PBE run on CuAgCs2O2 (C2/m), (010) slab, 5.9 Å film finished: surface energy σ = 0.15 J m⁻²
LDA run on ordered MnSi0.5Ge0.5 (P21), (100) slab, 4.6 Å film (remark: doubtful: it includes the strain energy of another functional's geometry) finished: surface energy σ = 2.13 J m⁻²
PBEsol run on Ni5Pt (C2/m), (100) slab, 6.1 Å film finished: surface energy σ = 2.48 J m⁻²
PBEsol run on nickel disilicide (Fm-3m), (111) slab, 15.6 Å film finished: surface energy σ = 1.23 J m⁻²
PBEsol run on HfZrO4 (P21/c), (001) surface, 10.8 Å film (remark: doubtful: it includes the strain energy of another functional's geometry) finished: surface energy σ = 1.42 J m⁻²
PBEsol run on PbCdPd4La2 (P-3m1), (10-10) slab, 4.0 Å film finished: surface energy σ = 1.35 J m⁻²
BLYP run on FeZr2 (I4/mcm), (101) slab, 4.2 Å film (remark: doubtful: it includes the strain energy of another functional's geometry) finished: surface energy σ = 1.38 J m⁻²
revPBE run on IrCoSi2 (P21), (001) surface, 4.6 Å film (remark: doubtful: it includes the strain energy of another functional's geometry) finished: surface energy σ = 1.52 J m⁻²
r2SCAN run on δ-Ni2Al3 (P-3m1), (0001) slab, 14.7 Å film (remark: doubtful: it includes the strain energy of another functional's geometry) finished: surface energy σ = 1.89 J m⁻²
MACE-MPA-0 (machine-learned potential) run on yttrium scandate (P3m1), (11-20) slab, 5.3 Å film finished: surface energy σ = 1.32 J m⁻²
PET-MAD-S 1.6 (machine-learned potential) run on Al2PAs (P3m1), (11-20) surface, 9.9 Å film finished: surface energy σ = 0.82 J m⁻²
PET-OMAD-S (machine-learned potential) run on InNi2Ti2 (P42/mnm), (100) slab, 10.3 Å film finished: surface energy σ = 1.94 J m⁻²
SevenNet-l3i5+D3(BJ) (machine-learned potential) run on Ag2Na3Cl5 (C2/m), (100) slab, 17.2 Å film finished: surface energy σ = 0.59 J m⁻²
PBEsol run on SnNiAg2 (P4/nmm), (100) slab, 8.4 Å film finished: surface energy σ = 1.07 J m⁻²
r2SCAN run on tantalum pentoxide (Cmmm), (010) slab, 6.6 Å film (remark: doubtful: it includes the strain energy of another functional's geometry) finished: surface energy σ = 0.87 J m⁻²
PBEsol run on AlBN2 (P3m1), (11-20) slab, 7.1 Å film finished: surface energy σ = 1.18 J m⁻²
PBEsol run on NiMo3 (Pm-3m), (111) slab, 4.4 Å film finished: surface energy σ = 2.81 J m⁻²
PBEsol run on ordered Ta0.25Nb0.75N (Imm2), (100) slab, 7.4 Å film finished: surface energy σ = 2.93 J m⁻²
PBE run on GaSb (I-4m2), (100) surface, 13.6 Å film finished: surface energy σ = 0.39 J m⁻²
optB88-vdW run on CdCoIrSi (P4mm), (110) slab, 4.0 Å film (remark: doubtful: it includes the strain energy of another functional's geometry) finished: surface energy σ = 1.77 J m⁻²
PBEsol run on tantalum phosphide (P-6m2), (11-20) slab, 8.3 Å film finished: surface energy σ = 2.95 J m⁻²
MACE-MPA-0 (machine-learned potential) run on copper diphosphide (P21/c), (001) slab, 3.5 Å film finished: surface energy σ = 0.65 J m⁻²
LDA run on 211 MAX phase vanadium aluminum carbide, (10-10) slab, 5.0 Å film (remark: doubtful: it includes the strain energy of another functional's geometry) finished: surface energy σ = 3.36 J m⁻²
PBE run on Cu3Au-type InLa3, (111) slab, 5.9 Å film finished: surface energy σ = 0.72 J m⁻²
PET-MAD-S 1.6 (machine-learned potential) run on Zr2CN (P-3m1), (10-10) surface, 5.6 Å film finished: surface energy σ = 2.51 J m⁻²
r2SCAN run on rutile-type ruthenium dioxide, (001) slab, 6.2 Å film finished: surface energy σ = 1.97 J m⁻²
LDA (VWN) run on Nb3CN2 (Immm), (010) slab, 8.8 Å film (remark: doubtful: it includes the strain energy of another functional's geometry) finished: surface energy σ = 1.86 J m⁻²
SevenNet-0 (machine-learned potential) run on rutile TiO2 (P42/mnm), (001) surface, 5.9 Å film finished: surface energy σ = 0.83 J m⁻² [lab value: TiO2 (rutile, P42/mnm): mean surface energy 2.2 J/m² (surface enthalpy)]
PBE run on bismuth oxysulfide (I4/mmm), (101) slab, 7.4 Å film finished: surface energy σ = 0.27 J m⁻²
rVV10 run on HfCaSi2 (Amm2), (010) slab, 10.0 Å film (remark: doubtful: it includes the strain energy of another functional's geometry) finished: surface energy σ = 1.58 J m⁻²
PET-MAD-S 1.6 (machine-learned potential) run on AuPtBa2As2 (P-6m2), (11-20) slab, 8.8 Å film finished: surface energy σ = 0.69 J m⁻²
r2SCAN run on WTaSi4 (Cmmm), (010) slab, 8.0 Å film finished: surface energy σ = 2.26 J m⁻²